Calculations on Hf4AlSnC2 in P-6m2 with r2SCAN yield an interband ε2 (3 eV) of 13 and an interband ε2 (5 eV) of 8.9. Calculations on CaScGe in P4/nmm with r2SCAN yield an interband ε2 (3 eV) of 12 and an interband ε2 (5 eV) of 6.3.